According to r2SCAN+D3(BJ), a two-dimensional crystal of In4Se3S (space group C2/m) (thickness 1 layer) (remark: doubtful) has an electron affinity of 4.27 eV.
According to r²SCAN, the (100) surface plane of PdZnAl4 (space group I422) (6.2 Å thin film) has a work function φ of 4.53 eV.
At the r²SCAN level, a (101) thin film of RuNi (~8 Å thick ({111} of the parent cubic lattice), outermost Ni replaced by Ag) shows a DOS near EF (about ±0.2 eV) of 1.270 states/eV per atom.
According to HSE, the (11-20) surface plane of Pb2SnSe3 (space group P-3m1) (4.3 Å thin film) has an electron affinity of 3.15 eV.
According to PBE+D3(BJ), neutral antisite platinum on the selenium sublattice (site 3 of 3) in SnPtSSe3 (space group P3m1) (24 atoms/cell) has an average outward displacement of the defect's nearest neighbors of -0.164 Å and a displacement d_max of the most displaced host atom of 0.227 Å.
According to LDA, the (010) surface plane of WCu (space group Cmme) (8.2 Å thin film) has a work function φ of 4.82 eV.
At the GGA-PBE level, the (010) surface plane of In4GaPAs4 (space group Imm2) (4.2 Å thin film) shows an electron affinity of 3.97 eV.
At the GGA-PBE level, a neutral silicon vacancy (site 3 of 6) in MoSi3C4 (space group Cm) (32 atoms/cell) shows a DOS near EF (about ±0.4 eV) of 0.338 states/eV per atom.
According to GGA-PBEsol, the (10-10) surface of CoFe (space group R-3m) (4.3 Å film) has an E_surf of 2.77 J m⁻².
According to PBE+rVV10L, a two-dimensional crystal of AlCl3 (space group C2/m) (thickness 1 layer) has an IP of 7.89 eV.
At the r²SCAN level, the (100) surface of KAg2AsO4 (space group I-42m) (5.9 Å film) shows an IP of 5.52 eV.
According to GGA-PBEsol, La2RuFeSi2 (space group P-4m2) has a DOS near EF (about ±0.4 eV) of 0.781 states/eV per atom.